Computed values

1. 3R graphite (carbon), neutral H interstitial, in-plane strain: -0.75% biaxial, plane: (0001), cell size: 32 atoms, μ$_{i}$ = μ$_{i}$(pure element): rev-vdW-DF2 formation energy 1.6 eV
2. HfPtGe$_{2}$ (#31), (100) face, film thickness 5.7 Å: PBEsol average distance from each atom to its closest neighbor 2.592 Å, film thickness measured between the outermost atomic centers 4.443 Å, shortest interatomic contact 2.404 Å